Computed values

bare Ge(100), with buckled dimers (p(2×2)), Cl atom (in Cl3Zr; bonded to Zr; one of 2 alike) of the adsorbed product of the step ZrCl4 → ZrCl3* + Cl*, coverage 0.78 per nm²; r2SCAN+rVV10 (remark: the product may have lower forms); bond length d(Cl-Zr) 2.34 Å; height relative to the topmost heavy atom of the surface before adsorption 3.7 Å